Calculated properties

With r2SCAN+rVV10, we obtain for triclinic C21H15NO8 [No. 1] an effective electron mass at 23° to the [1−11] direction of 5.1 mₑ, an effective electron mass along a direction 21° from [010] of 14 mₑ and an electron effective mass in a direction tilted 19 degrees from the perpendicular to the ab plane of 26 mₑ. With r2SCAN+rVV10, we obtain for orthorhombic POBr3 (phosphorus oxybromide) [No. 62] an effective electron mass in the b direction of 0.92 mₑ, an electron effective mass along c of 1.2 mₑ and an electron effective mass along the a axis of 2.6 mₑ. With r2SCAN+U, we obtain for monoclinic Cs2NaMnO4 [No. 11] an effective electron mass in the b direction of 9.2 mₑ, an effective electron mass at 17° to the [101] direction of 12 mₑ and an effective mass of electrons in the [10−1] direction of 31 mₑ. Calculations on rhombohedral NbHTeS [No. 160] with r2SCAN+rVV10 yield a me* in the ab plane of 0.63 mₑ and an electron effective mass along c of 0.55 mₑ. Calculations on monoclinic CsEu(CO3)2 [No. 15] with DFT-r2SCAN yield an electron effective mass along a direction 2° from [100] of 3.3 mₑ, an effective electron mass in the b direction of 3.7 mₑ and an electron effective mass in a direction tilted 2 degrees from the perpendicular to the ab plane of 26 mₑ. Calculations on sumanene (C21H12) with r2SCAN+rVV10 yield a me* in the ab plane of 9.5 mₑ and an electron effective mass along c of 1.9 mₑ. With r2SCAN+rVV10, we obtain for tetragonal Rb2OsO2Cl4 [No. 139] a me* in the ab plane of 10 mₑ and an electron effective mass along c of 8.4 mₑ. With r2SCAN+U+rVV10, we obtain for tetragonal RbBa2Cr2Cl11 [No. 139] a me* in the ab plane of 2.7 mₑ and an electron effective mass along c of 1.8 mₑ. With DFT-r2SCAN, we obtain for monoclinic Ca2RhRuO6 [No. 14] an effective electron mass at 21° to the [101] direction of 0.45 mₑ, an effective electron mass in the b direction of 0.54 mₑ and an effective electron mass at 14° to the [10−1] direction of 0.59 mₑ. With r2SCAN+rVV10, we obtain for orthorhombic Ca2InGaTe5 [No. 36] an electron effective mass along c of 0.46 mₑ, an electron effective mass along the a axis of 0.87 mₑ and an effective electron mass in the b direction of 1.3 mₑ. Calculations on orthorhombic NaPtIrO4 [No. 74] with DFT-r2SCAN yield an electron effective mass along c of 0.67 mₑ, an effective electron mass in the b direction of 0.74 mₑ and an electron effective mass along the a axis of 1.1 mₑ. With DFT-r2SCAN, we obtain for tetragonal LaCuOTe (lanthanum copper oxytelluride) [No. 129] a me* in the ab plane of 0.35 mₑ and an electron effective mass along c of 1.9 mₑ. Calculations on rhombohedral ZnTiSn(PO4)3 [No. 161] with r2SCAN+U yield a me* in the ab plane of 0.46 mₑ and an electron effective mass along c of 0.50 mₑ. With r2SCAN+rVV10, we obtain for monoclinic EuGeBr4 [No. 5] an effective electron mass in the b direction of 0.33 mₑ, an electron effective mass along a direction 20° from [100] of 1.1 mₑ and an electron effective mass in a direction tilted 20 degrees from the perpendicular to the ab plane of 2.9 mₑ. Calculations on alpha-cesium tetraiodocadmate with r2SCAN+rVV10 yield an effective electron mass in the b direction of 0.37 mₑ, an effective electron mass at 17° to the [101] direction of 0.45 mₑ and an effective electron mass at 3° to the [10−1] direction of 0.68 mₑ. With r2SCAN+rVV10, we obtain for HgNpCl5 [P-1] an electron effective mass in a direction tilted 13 degrees from the perpendicular to the ab plane of 7.7 mₑ, an effective electron mass at 13° to the [110] direction of 26 mₑ and a conduction-band effective mass 23° off the bc-plane normal of 44 mₑ. Calculations on tetragonal MgNbMoO6 [No. 102] with r2SCAN+U yield a me* in the ab plane of 2.7 mₑ and an electron effective mass along c of 1.6 mₑ. Calculations on Tl3Sr2PaO6 [C2/m] with DFT-r2SCAN yield an electron effective mass along a direction 6° from [100] of 0.30 mₑ, an effective electron mass in the b direction of 1.1 mₑ and an electron effective mass in a direction tilted 6 degrees from the perpendicular to the ab plane of 2.6 mₑ. Calculations on monoclinic K2Al2Sb3 [No. 14] with r2SCAN+rVV10 yield an effective electron mass in the b direction of 0.19 mₑ, a conduction-band effective mass 2° off the bc-plane normal of 0.93 mₑ and an effective mass mn* for electrons 2° away from the c axis of 7.9 mₑ. Calculations on HfZrO4 [I41md] with DFT-r2SCAN yield a me* in the ab plane of 1.2 mₑ and an electron effective mass along c of 0.79 mₑ. With r2SCAN+rVV10, we obtain for triclinic C13H11ClF2N2O3 [No. 2] an effective mass of electrons in the [110] direction of 1.1 mₑ and an effective electron mass at 19° to the [1−10] direction of 27 mₑ. Calculations on orthorhombic LiBaMoN3 [No. 63] with DFT-r2SCAN yield an electron effective mass along c of 0.28 mₑ, an electron effective mass along the a axis of 0.32 mₑ and an effective electron mass in the b direction of 2.1 mₑ. With DFT-r2SCAN, we obtain for rhombohedral CmAlH6 [No. 166] a me* in the ab plane of 0.33 mₑ and an electron effective mass along c of 2.2 mₑ. With r2SCAN+rVV10, we obtain for rhombohedral FrLaS2 [No. 166] a me* in the ab plane of 0.54 mₑ and an electron effective mass along c of 0.60 mₑ.